Calculated properties

According to r2SCAN, La2 Li5 N4 Ni2 (space group I4/mmm) has a formation energy from the elements of -0.74 eV per atom.
At the PBE level, double perovskite La2FeCrO6 (space group R-3) shows a formation energy from the elements of -2.58 eV per atom.
At the r2SCAN+rVV10 level, NaFe4S4 (space group Cmmm) shows a formation energy from the elements of -0.62 eV per atom.
At the r2SCAN+rVV10 level, RaCu2ThSe4 (space group C2/m) shows a formation energy from the elements of -1.43 eV per atom.
According to r2SCAN+U, O1 V1 (space group Cm) has a formation energy from the elements of -2.07 eV per atom. Experiment gives O1 V1 (Fm-3m) a formation enthalpy of -432 kJ/mol, or -2.239 eV/atom (298 K).
According to HSE06, K1 S2 Y1 (space group R-3m) has a formation energy from the elements of -2.09 eV per atom.
According to r2SCAN+rVV10, P2 Th1 (space group Pnma) has a formation energy from the elements of -1.25 eV per atom.
At the r2SCAN level, NaSrSb (space group P-62m) shows a formation energy from the elements of -1.04 eV per atom.
At the r2SCAN level, Fe1 Ir3 Mn4 (space group P4/mmm) shows a formation energy from the elements of -0.35 eV per atom.
At the r2SCAN level, Ba2Cu5P7 (space group P-4m2) shows a formation energy from the elements of -0.51 eV per atom.
According to r2SCAN+rVV10, Br3 I3 La1 Li3 (space group P1) has a formation energy from the elements of -1.68 eV per atom.
At the HSE06 level, Ba1 Lu2 O5 Zn1 (space group Pnma) shows a formation energy from the elements of -2.95 eV per atom.
At the HSE06 level, Ba2 F5 I1 Mn1 (space group C2/m) shows a formation energy from the elements of -3.21 eV per atom.
According to r2SCAN+U, Cr1 F6 Li2 (space group P21/c) has a formation energy from the elements of -2.95 eV per atom.
According to r2SCAN, Ba4 Fe4 O9 (space group Fmmm) has a formation energy from the elements of -2.25 eV per atom.
According to r2SCAN, ordered Na0.2Li0.8F (space group I4/m) has a formation energy from the elements of -3.09 eV per atom.
At the r2SCAN+rVV10 level, Br3 Pb1 Rb1 (space group P-1) shows a formation energy from the elements of -1.43 eV per atom.
At the r2SCAN+rVV10 level, Rb1 S1 (space group P-62m) shows a formation energy from the elements of -1.10 eV per atom.
At the PBEsol level, PuCm2O5 (space group R-3m) shows a formation energy from the elements of -3.14 eV per atom.
At the r2SCAN level, In1 Li1 S2 (space group R-3m) shows a formation energy from the elements of -1.09 eV per atom.
At the r2SCAN level, LuThPt2 (space group P21/m) shows a formation energy from the elements of -1.37 eV per atom.
According to PBEsol, shandite-type Pd3Pb2S2 has a formation energy from the elements of -0.44 eV per atom.
According to rev-vdW-DF2, BaPbO2 (space group Pmn21) has a formation energy from the elements of -1.94 eV per atom.
According to r2SCAN+U, Ba1 Co1 O2 (space group I-42d) has a formation energy from the elements of -2.01 eV per atom.